DFT results

Within PBEsol on HSE06 geometries, a vanadium substitutional on silicon next to a carbon self-interstitial in 4H-silicon carbide (4H polytype, charge 0, spin 1/2, on the quasi-cubic site of Si, about Cs symmetry, nucleus: Si with 4 C at 1.86 to 1.90 Å, 3.11 Å from the atom with the most spin, mean of 2 alike) is found to have a N↑ − N↓ in the atom's Voronoi cell of 0.008 electrons.
Within DD-PBE0 on HSE06 geometries, N on O's site next to Nb on Hf's site in monoclinic HfO2 (P21/c) (charge -1, spin 1/2, on the O site with 4 Hf at a mean 2.20 Å, about C1 symmetry, nucleus: Hf with 7 O at 2.05 to 2.25 Å, 3.44 Å from the atom with the most spin) is found to have a N↑ − N↓ in the atom's Voronoi cell of 0.004 electrons.